DFT results

| Formula | Space group | Case | Functional | Result |
|---|---|---|---|---|
| MoW2SnS8 | Pmm2, orthorhombic | As(S) (next to 1 Mo and 2 W), 1/16 substitution | rVV10 | average DOS within approximately ±0.4 eV of the Fermi level 0.345 states/eV per atom |
| Pt3CoCa2Si4 | P-4m2, tetragonal | Ca(i)^0, 30-site supercell | r2SCAN | average DOS within approximately ±0.4 eV of the Fermi level 0.393 states/eV per atom; electron spin polarization in an energy window around E_F 2.17 %; largest on-site spin moment 0.903 Bohr magnetons |
| Al4NiCu3 | P4/mmm, tetragonal | - | MS-B86bl | average DOS within approximately ±0.4 eV of the Fermi level 0.239 states/eV per atom |
| Pt2Al3 | P-3m1 | neutral Pt vacancy, 45-atom cell | HSE06 | average DOS within approximately ±0.4 eV of the Fermi level 0.169 states/eV per atom |
| AlGa5N2As4 | Cm, monoclinic | - | r2SCAN+D4 | average DOS within approximately ±0.4 eV of the Fermi level 0.022 states/eV per atom |
| MnCrO2F2 | Cmmm, orthorhombic | - | BEEF-vdW | average DOS within approximately ±0.4 eV of the Fermi level 0.247 states/eV per atom; electron spin polarization in an energy window around E_F 98.30 %; largest on-site spin moment 3.798 Bohr magnetons |
| Ti13Ni2 | P-1 | - | r2SCAN | average DOS within approximately ±0.4 eV of the Fermi level 1.167 states/eV per atom |
| Ca2Pt4ZnSi3 | P-4m2 | Ga substituting for Pt (site 2 of 3), 1 in 16 | optB88-vdW | average DOS within approximately ±0.4 eV of the Fermi level 0.456 states/eV per atom |
| MgYZn | P31m | - | PBEsol | average DOS within approximately ±0.4 eV of the Fermi level 0.741 states/eV per atom |
| PtCs3O4 | I4/mmm, tetragonal | N(O), 1/16 substitution | LDA | average DOS within approximately ±0.4 eV of the Fermi level 0.883 states/eV per atom |
| YCu3O4 | Pm-3n | P substituting for O, 1 in 16 | v2-sregTM | average DOS within approximately ±0.4 eV of the Fermi level 0.388 states/eV per atom |
| ScZr2Co | Pnma | - | vdW-DF3-opt2 | average DOS within approximately ±0.4 eV of the Fermi level 1.122 states/eV per atom |